First-principles data

Ba4SeS5 [Cm] by r2SCAN+D3(BJ)-ATM => formation enthalpy -1.94 eV/atom
Li3YAs2 [P-3m1] by vdW-DF2 => harmonic average of the effective mass of holes over crystal directions 0.281 m_0
monoclinic VCsTe2 [No. 15] by DFT-PBEsol => magnetic moment per atom 0.12 μB/atom
tetragonal ordered Au2AgZn0.5Cd0.5 [No. 139], +3% uniaxial strain along [110], other dimensions held by DFT-r2SCAN => lowest optical phonon frequency at Γ (imaginary shown as negative) 43.58 cm^-1
stannite HgCu2GeS4 [No. 121], -0.75% uniaxial strain along [110] by MACE-MPA-0 (machine-learned potential) (remark: without LO-TO splitting) => highest optical phonon frequency at Γ 328 cm^-1
tetragonal ordered CuIn0.5Ga0.5Te2 [No. 121] by PET-MAD-S 1.6 (machine-learned potential) => bulk modulus K 50 GPa
trigonal ordered VS0.5Te1.5 [No. 164] by DFT (LDA) => magnetic moment per atom 0.18 μB/atom
trigonal Ge5Si [No. 156], +1.6% uniaxial strain along [0001] by PET-OMat-S (machine-learned potential) => strain energy per atom 2.320 meV/atom, uniaxial stress (tension positive) 2.001 GPa
tetragonal AlCsF4 [No. 123] by BEEF-vdW => lowest optical phonon frequency at Γ (imaginary shown as negative) 75.41 cm^-1
ferroelectric TaLiO3, +3% uniaxial strain along [0001] by DFT-r2SCAN (remark: without LO-TO splitting) => highest optical phonon frequency at Γ 905 cm^-1
tetragonal ordered Mg0.5Hg0.5SnP2 [No. 82] by HSEsol => calculated Eg 1.36 eV
rhombohedral ordered In0.6Al0.4As0.2Sb0.8 [No. 160], +2% biaxial strain in the (10-10) plane by SevenNet-0 (machine-learned potential) => strain energy per atom 4.883 meV/atom, average in-plane stress (tensile positive) 1.196 GPa